Within r²SCAN + SOC + Boltzmann transport with a constant mean free path, YCo2Si2 (space group I4/mmm) (r2SCAN structure) (remark: the same calculation in r2SCAN missed its lab check) is found to have a Hall carrier density at 295 K from the absolute value of the average Hall coefficient of 5.33 ×10²² cm⁻³ and a μ_Hall/ℓ (T = 295 K, MFP ℓ in nm) of 0.784 cm²/(V s).

single niobium adatom on suspended monolayer ZrS2 (1T polytype) without defects (where it lands, in a periodic sheet of 48 atoms) was studied in HSE06+rVV10 on r²SCAN+rVV10 geometries, where its HOMO energy relative to the vacuum level on the atom's side equals -5.61 eV and its ε_LUMO relative to E_vac on the atom's side equals -4.83 eV.

Within a collision-limit estimate on ωB97M(2)//PBE0-D3(BJ), the gas-phase reaction Zn(allyl)2 → Zn(allyl) + allyl (remark: not checked against measurements) is found to have a log10 of the upper limit to the high-pressure-limit rate constant (s⁻¹) at 200 °C of -7.3, a log10 of the upper limit to the high-pressure-limit rate constant (s⁻¹) at 300 °C of -2.6 and a log10 of the upper limit to the high-pressure-limit rate constant (s⁻¹) at 400 °C of 0.7.

an m-Hf0.5Zr0.5O2 (001) slab in vacuum (P21/c, 6 cation layers) (Hf and Zr in alternate planes, with 2 HF taken up on each face per 27 Å² cell) was studied in r²SCAN+rVV10 (remark: not checked against measurements; sensitive to the arrangement of H), where its average cation Bader charge in cation layer 1 (counted from the surface with the higher vacuum level) equals 2.71 e, its average cation Bader charge in cation layer 2 (counted from the surface with the higher vacuum level) equals 2.66 e, its average cation Bader charge in cation layer 3 (counted from the surface with the higher vacuum level) equals 2.66 e, its average cation Bader charge in cation layer 4 (counted from the surface with the higher vacuum level) equals 2.66 e, its average cation Bader charge in cation layer 5 (counted from the surface with the higher vacuum level) equals 2.66 e and its average cation Bader charge in cation layer 6 (counted from the surface with the higher vacuum level) equals 2.69 e.

the gas-phase dissociative ionization e⁻ + Ni(EtCp)F → NiF + EtCp⁺ + 2 e⁻ was studied in B2GP-PLYP-D3(BJ)//ωB97X-D3(BJ) (remark: not checked against measurements; a ground state's spin is unsure), where its 0 K thermochemical threshold energy equals 10.94 eV.

Within r²SCAN+rVV10, CHF3 on hydroxylated wz-ZnO(10-10) (3.0 terminal OH, 3.0 bridging OH, 3.0 H2O per nm²) (coverage 0.75 per nm², intact) is found to have a Bader charge on the adsorbate (net, positive for electron loss) of -0.02 e and a change in vacuum level on adsorption of 0.06 eV.

NH3-covered Ir(211) (1.09 nm² cell) was studied in harmonic free energies on r²SCAN+rVV10//rev-vdW-DF2 (remark: rough, and ignores reactions), where its equilibrium θ under NH3 (10 Pa, 200 °C) equals 3.7 per nm², its equilibrium θ under NH3 (10 Pa, 300 °C) equals 0.9 per nm² and its equilibrium θ under NH3 (10 Pa, 400 °C) equals 0.9 per nm².

Within PBEsol ΔSCF on r²SCAN+rVV10 geometries, an F atom (in C4F4; bonded to C; F-C 1.35 Å; one of 2 alike) of reacted hexafluorobutadiene (split into C4F4 (on O and Zr) and 2 × F (on Zr)) on ZrO2(-111) (monoclinic, clean surface) (coverage 0.75 per nm²) (remark: its lab check passed, but had no case like this; other products may be lower) is found to have a binding energy Eb of the fluorine 1s level with respect to the vacuum level of the surface without adsorbates (calibrated to one measured line) of 692.08 eV.